DFT results

compound  system  functional  remark  enthalpy of solution at saturation [eV]  volume change ΔV [Å³ per solute atom]
V2GaC MAX phase  isolated Si impurity  r²SCAN  it replaces Ga  0.22  -2.6
Chevrel-phase Mo3S4  isolated Bi impurity  r²SCAN  it replaces S  0.57  3.9